## protolysis reaction ReF6(g) + CH3CH(CH3)OH(g) → Re(CH3CH(CH3)O)F5(g) + HF(g)
ωB97X-D3(BJ) results
reacting Re-F bond length in reactant 1: 1.82 Å
Mayer bond order of the first reactant's reacting rhenium–fluorine bond: 1.07
Re Hirshfeld charge (first reactant): 0.92 e
reacting H-O bond distance in reactant 2: 0.96 Å
Mayer bond index for the H-O bond that reacts in the second reactant: 0.98